{"compound": "ordered Sc0.5Al0.5N", "space_group": "Pmmn", "method": "PET-OMAD-S (machine-learned potential)", "ΔEf [eV per atom]": -1.66}
{"compound": "Mg3BN3", "space_group": "P4/mmm", "method": "GGA-PBEsol", "ΔEf [eV per atom]": -0.90}
{"compound": "SnAg2CdTe4", "space_group": "I-42m", "method": "HSE", "ΔEf [eV per atom]": -0.32}
{"compound": "ZrV2S5Te", "space_group": "P3m1", "method": "SOGGA", "remark": "doubtful: it includes the strain energy of another functional's geometry", "ΔEf [eV per atom]": -0.92}